1. monoclinic Bi3AsSe3(1 0 0) surface (space group No. 11), Se-terminated, with Bi beneath: r2SCAN+rVV10 outer atoms move out from slab middle (Se) 0.09 Å
2. Y3Ti4O12 (space group Pnma), (100) surface, ending in 2 O over Y and O: r2SCAN+U outer atoms move out from slab middle (O) -0.19 Å
3. hexagonal Fe6Ga2B(10-10) surface (space group No. 189), Fe-terminated, with Ga beneath: DFT-r2SCAN outer atoms move out from slab middle (Fe) -0.10 Å
4. trigonal LaCoSeO6(11-22) surface (space group No. 149), O-terminated, with 2 O beneath: r2SCAN+U outer atoms move out from slab middle (O) -0.17 Å
5. cubic ScRu3C(1 1 0) surface (space group No. 221), terminated by half a plane of Ru, with ScRuC beneath: DFT-r2SCAN outer atoms move out from slab middle (Ru) -0.20 Å
6. Ge3Sb4O12 (space group I-43d), (100) surface, ending in half a plane of Ge over 2 O: DFT-r2SCAN outer atoms move out from slab middle (Ge) -0.74 Å
7. C26H28CdN4O8 (space group P-1), (-111) surface, ending in H over H (out of C3H), C, HO (out of H2O2N), H (out of CH3), CH2 (out of CH3), H, HO, HON (out of H2O2N), CH, H, CH2, 3 C (out of C3H), N, C3H and 3 C: r2SCAN+rVV10 outer atoms move out from slab middle (H) -0.41 Å
8. monoclinic HfNb5C4(2 0 -1) surface (space group No. 12), terminated by half a plane of Nb, with Nb and 2 C beneath: DFT-r2SCAN outer atoms move out from slab middle (Nb) -0.26 Å
9. hexagonal TbCo3B2(11-20) surface (space group No. 191), terminated by half a plane of Co, with TbCoB2 beneath: DFT-r2SCAN outer atoms move out from slab middle (Co) -0.05 Å
10. rhombohedral HgCd2O3(01-12) surface (space group No. 166), Cd-terminated, with O beneath: DFT-r2SCAN outer atoms move out from slab middle (Cd) -0.50 Å
11. tetragonal Zr3ZnIn2(1 0 0) surface (space group No. 123), terminated by half a plane of ZnIn2, with 3 Zr beneath: DFT-r2SCAN outer atoms move out from slab middle (Zn) -0.05 Å, outer atoms move out from slab middle (In) -0.08 Å
12. Ca5Ag3 (space group I4/mcm), (110) surface, ending in half a plane of Ca2Ag2 over 2 Ca: DFT-r2SCAN outer atoms move out from slab middle (Ca) 0.11 Å, outer atoms move out from slab middle (Ag) -0.43 Å